{"compound": "ZnHg₂BiI₃", "space_group": "Pm", "method": "rSCAN", "remark": "doubtful: it includes the strain energy of another functional's geometry", "formation energy referenced to the Pm phases of Hg₃BiI₃ and Zn₃BiI₃ [meV atom⁻¹]": 15.23}